First-principles data

crystal; case; theory; remark; result
surface-bound CH2CHCH2 on the mixed Al/Ir-terminated (110) plane of IrAl; cell cross-section 1.02 nm^2; r2SCAN+rVV10//rev-vdW-DF2; not checked against measurements; "mean formation energy per adsorbate (1.0 per nm², against CH4(g) and H2(g)) 2.10 eV; mean formation energy per adsorbate (2.0 per nm², against CH4(g) and H2(g)) 2.05 eV; mean formation energy per adsorbate (2.9 per nm², against CH4(g) and H2(g)) 2.14 eV; mean formation energy per adsorbate (3.9 per nm², against CH4(g) and H2(g)) 2.17 eV; mean formation energy per adsorbate (4.9 per nm², against CH4(g) and H2(g)) 2.63 eV; mean formation energy per adsorbate (7.8 per nm², against CH4(g) and H2(g)) 3.65 eV"
an adlayer of atomic Si on Si-terminated hexagonal MoSi2(10-11); 1.07 nm² cell; optB88-vdW//rev-vdW-DF2; "not checked against measurements; lies above a mixture of thinner and denser layers in rev-vdW-DF2"; mean formation energy per adsorbate (13.1 per nm², against SiH4(g) and H2(g)) 0.06 eV
Si-terminated TaSi2(10-12) with an adlayer of C atoms; cell cross-section 1.53 nm^2; r2SCAN+rVV10//rev-vdW-DF2; "not checked against measurements; the surface itself rearranges"; "mean formation energy per adsorbate (0.7 per nm², against CH4(g) and H2(g)) 2.09 eV; mean formation energy per adsorbate (2.0 per nm², against CH4(g) and H2(g)) 2.05 eV; mean formation energy per adsorbate (3.9 per nm², against CH4(g) and H2(g)) 2.08 eV; mean formation energy per adsorbate (5.9 per nm², against CH4(g) and H2(g)) 2.13 eV; mean formation energy per adsorbate (10.5 per nm², against CH4(g) and H2(g)) 2.29 eV"
surface-bound OH on the (211) facet of rhodium; cell cross-section 1.07 nm^2; r2SCAN+rVV10//rev-vdW-DF2; the slab's lower magnetic state isn't used; "mean formation energy per adsorbate (0.9 per nm², against H2O(g) and H2(g)) -0.70 eV; mean formation energy per adsorbate (3.7 per nm², against H2O(g) and H2(g)) -0.57 eV; mean formation energy per adsorbate (5.6 per nm², against H2O(g) and H2(g)) -0.46 eV; mean formation energy per adsorbate (7.5 per nm², against H2O(g) and H2(g)) -0.39 eV; mean formation energy per adsorbate (11.2 per nm², against H2O(g) and H2(g)) -0.30 eV; mean formation energy per adsorbate (15.0 per nm², against H2O(g) and H2(g)) -0.16 eV"
methylcyclopentadienyl (MeCp) adlayer on the (0001) face of ruthenium; cell cross-section 1.02 nm^2; RPBE//rev-vdW-DF2; not checked against measurements; "mean formation energy per adsorbate (1.0 per nm², against CH4(g) and H2(g)) 6.33 eV; mean formation energy per adsorbate (2.0 per nm², against CH4(g) and H2(g)) 6.59 eV; mean formation energy per adsorbate (2.9 per nm², against CH4(g) and H2(g)) 7.01 eV; mean formation energy per adsorbate (3.9 per nm², against CH4(g) and H2(g)) 7.67 eV"
adsorbed SiCl on Si-terminated PtSi(011), with lattice axes ordered b < a < c; cell cross-section 1.58 nm^2; optB88-vdW//rev-vdW-DF2; not checked against measurements; "mean formation energy per adsorbate (0.6 per nm², against SiH4(g), HCl(g) and H2(g)) -1.20 eV; mean formation energy per adsorbate (2.5 per nm², against SiH4(g), HCl(g) and H2(g)) -1.34 eV; mean formation energy per adsorbate (3.8 per nm², against SiH4(g), HCl(g) and H2(g)) -1.30 eV; mean formation energy per adsorbate (6.3 per nm², against SiH4(g), HCl(g) and H2(g)) -1.30 eV; mean formation energy per adsorbate (8.2 per nm², against SiH4(g), HCl(g) and H2(g)) -1.23 eV; mean formation energy per adsorbate (8.9 per nm², against SiH4(g), HCl(g) and H2(g)) -1.15 eV"
CH adsorbate layer on the Al-terminated (110) surface of γ-TiAl; cell cross-section 1.37 nm^2; RPBE//rev-vdW-DF2; not checked against measurements; "mean formation energy per adsorbate (0.7 per nm², against CH4(g) and H2(g)) 1.13 eV; mean formation energy per adsorbate (2.2 per nm², against CH4(g) and H2(g)) 1.11 eV; mean formation energy per adsorbate (4.4 per nm², against CH4(g) and H2(g)) 1.26 eV; mean formation energy per adsorbate (6.6 per nm², against CH4(g) and H2(g)) 1.48 eV"
NH on CsCl-type RuSi(110) with mixed Ru/Si termination; cell cross-section 0.97 nm^2; rev-vdW-DF2; not checked against measurements; "mean formation energy per adsorbate (1.0 per nm², against NH3(g) and H2(g)) -0.10 eV; mean formation energy per adsorbate (4.1 per nm², against NH3(g) and H2(g)) -0.19 eV"